Calculated properties

Ba2Zn7Al (P-4m2), Au substituting for Zn (site 4 of 5), 14.3% Au / r²SCAN+SOC / density of states within about 0.4 eV of the Fermi energy 0.554 states/eV per atom
Cd4Zn4SSe7 (Pm), Hg substituting for Cd (site 4 of 4), 1 in 8 / r²SCAN+D4 / energy of substitution 1.0 eV